Simulation summary

Q: What does rev-vdW-DF2//r2SCAN+rVV10 give for the etch step *OH + *OH → *O + H2O(g) (H2O forming from OH and a neighbouring OH; once the site has reacted with 2 HCl) on adsorbate-free bixbyite In₂O₃(111) (in-plane cell area of 1.78 nm²) (remark: not checked against measurements; a better way to the gas may need less; the product is barely a minimum)?
A: The desorption energy of the gaseous product is 1.13 eV.

Q: What does HSE06-D3(BJ)//r2SCAN+rVV10 with a ωB97M-V cluster correction give for the etch step (*O)2SiF2 + HF(g) + NH3(g) → (*O)SiF3 + *OH + NH3(g) (HF breaking the Si-O back bond, with NH3 as the proton's relay; once the site has reacted with 1 HF) on non-crystalline SiO₂ with free OH at an areal density of 1.4 nm⁻² (site: Si, initial bonds: F 1.58 Å, F 1.58 Å, O 1.59 Å, O 1.60 Å, bond broken: 1.60 Å, cell area: 1.45 nm²) (remark: not checked against measurements; a better way to the gas may need less; one patch of a glass that a learned potential made; one site of one small amorphous model; the surface is metastable, as it has a lower form)?
A: The desorption energy of the gaseous product is 0.62 eV.

Task: estimate the HSE06-D3(BJ)//r2SCAN+rVV10 result for the reaction N-H* + As(NMe2)3 → N-As(NMe2)2* + HNMe2 (first ligand exchange) on (0001) face of β-Si₃N₄ bearing 6.0 NH₂ and 6.0 NH per 100 Å² (simulation cell of area 1.50 nm²) (remark: not checked against measurements; includes a rearrangement after desorption).
Answer: desorption energy of the gaseous product -1.20 eV

Task: estimate the r2SCAN+rVV10 result for the etch step *Mg + *OH + HCl(g) → *Mg-Cl + H2O(g) (HCl turning OH into H2O; once the site has reacted with 1 HCl) on bare MgO(100) (1.41 nm² cell) (remark: not checked against measurements; includes a rearrangement after desorption; the product is barely a minimum).
Answer: desorption energy of the gaseous product 0.30 eV